First-principles data

[r2SCAN+rVV10] C26H38Cl2N2O4Ru2 (P-1): average Bader volume of N = 10.9 Å^3, average Bader volume of H = 6.6 Å^3, average Bader volume of Ru = 13.7 Å^3, average Bader volume of C = 8.9 Å^3, average Bader volume of O = 13.4 Å^3, average Bader volume of Cl = 32.8 Å^3